Computed values

crystal	space group	case	functional	result	experiment
Mn2PdGa8	P4/mmm	(100) surface	r²SCAN	surface energy σ 1.2 J/m^2	-
Ti5FeSb6	P-3m1	(01-16) surface	r²SCAN	E_vac − E_F 4.2 eV	-
TiV₃O₈	P1	-	r²SCAN+U	calculated density 3.92 g cm⁻³; energy relative to the most stable decomposition products 19 meV/atom	-
bismuth oxide	Fd-3m	-	G0W0 with spin-orbit coupling	computed energy band gap 3.9 eV	Bi2O3 (phase not stated): band gap = 2.8 eV (300 K, direct)
LaFe₃O₆	C2	-	r²SCAN	calculated density 5.48 g cm⁻³; energy relative to the most stable decomposition products 121 meV/atom; cohesive energy 5.61 eV atom⁻¹	-
Cu2Mg3O5	C2/m	-	PBEsol+DMFT at 600 K	share of the density of states projected onto magnetic ions at the poorer gap edge in dynamical mean-field theory (0 if there is no gap or a wide band sets it) 43 %	-
Rh₂FeIn	P4/mmm	-	r²SCAN	modulus of rigidity (G) 73 GPa; tensile modulus 195 GPa	-
CaTi₂CN₂	P-3m1	-	r²SCAN	net magnetization 0.0 Bohr magnetons per atom	-
ScCuSn	F-43m	-	r²SCAN	modulus of rigidity (G) 62 GPa; tensile modulus 152 GPa	-
VWCr₂	P-3m1	-	r²SCAN	calculated density 10.11 g cm⁻³; energy relative to the most stable decomposition products 15 meV/atom; cohesive energy 4.93 eV atom⁻¹; DOS at the Fermi level 0.39 per eV per atom	-
Si4CF12	I23	-	rev-vdW-DF2	formation enthalpy -2.8 eV atom⁻¹	-
L10 CoNi	-	-	PBEsol+DMFT at 600 K with a fixed double counting, paramagnetic	energy gap from paramagnetic DMFT 0.0 eV; DMFT mass renormalization 2.31; coefficient of the T-linear electronic heat capacity per formula unit in DMFT 39.5 mJ/(mol K²); maximum DMFT instantaneous local moment √⟨m_z²⟩ 1.68 μB; maximum persistent local magnetic moment along one axis in the paramagnetic state (DMFT) 1.02 μB	-